{"formula": "Mg7Au intermetallic", "sg": "Fm-3m", "case": "Pb dopant on a Mg site (next to 12 Mg), 1 in 56", "xc": "r²SCAN", "remark": "doubtful", "density of states N(E) averaged over approximately E_F ± 0.4 eV [states/eV per atom]": 0.433}